DFT results

## Bi4S2Se3Te [Cm]
PBE+D3(BJ) results
formation energy: -0.36 eV per atom

## K3O4Sb [P2/c]
DFT (PBEsol) results
average nearest-neighbor distance around K (CN = 2): 2.580 Å

## strontium nickel arsenide SrNi2As2 [I4/mmm], substitutional phosphorus on the arsenic site, under +3% of biaxial strain in the (001) plane (on the ordered crystal's own axes), 10% P
DFT (PBE) results
DOS within ~0.4 eV of E_F: 0.580 states/eV per atom

## Ge7Si5 [R3], neutral vacancy on the silicon sublattice (site 5 of 5), 24-atom cell, Ge-rich
PET-OMAD-S (machine-learned potential) results
E_form: 2.52 eV